First-principles data

According to r2SCAN, UMn2Ge2 (space group I4/mmm) has a maximum integrated spin magnetization within an atomic sphere of 3.54 μB.